Computed values

single Cr adatom on freestanding graphene with one C vacancy, lattice expanded 2% in both in-plane directions, where it lands by r2SCAN+rVV10 => Q<sub>B</sub>(Cr) 1.21 e, atomic moment of chromium by Hirshfeld analysis 2.39 μ_B, total spin magnetic moment 2 μ_B, shortest Cr-C distance 1.86 Å
one Cr atom on free-standing monolayer 1H-WS2 with two neighbouring S vacancies in the upper face, where it lands from above by r2SCAN+rVV10 => Q<sub>B</sub>(Cr) 0.72 e, atomic moment of chromium by Hirshfeld analysis 3.98 μ_B, total spin magnetic moment 4 μ_B, shortest Cr-W distance 2.62 Å
rhodium (Fm-3m), Cr_Rh at the ISF on the (111) plane by r2SCAN meta-GGA => net atomic charge of Cr from Bader analysis, site nearest the fault plane 1.01 e, d<sub>min</sub>(Cr–X) at the site nearest the fault plane, X = any neighboring atom 2.666 Å, chromium Bader net charge away from the fault (bulk-like site) 1.02 e, distance between Cr and its closest neighboring atom, far from the fault 2.667 Å, relaxation volume far from the fault -0.8 Å3
one chromium atom on an unsupported 1H-MoS<sub>2</sub> monolayer with two neighbouring columns of sulfur removed, where it lands by r2SCAN+rVV10 => Q<sub>B</sub>(Cr) 0.76 e, atomic moment of chromium by Hirshfeld analysis 4.10 μ_B, total spin magnetic moment 4 μ_B, shortest Cr-S distance 2.55 Å, shortest Cr-Mo distance 2.65 Å